DFT results

crystal  case  functional  height h of C above the top atoms of the bare surface [Å]  distance from the carbon atom to its nearest silicon neighbor [Å]  distance from the carbon atom to its nearest zirconium neighbor [Å]  net charge on carbon (Bader partitioning) [e]
the transition state for diffusion of C into the Si-terminated ZrSi2(021) surface  axes c < a < b, 1.6 C atoms/nm², between its most stable site on the surface and that up to 2.58 Å deep  rev-vdW-DF2  -0.02  1.82  2.14  -1.66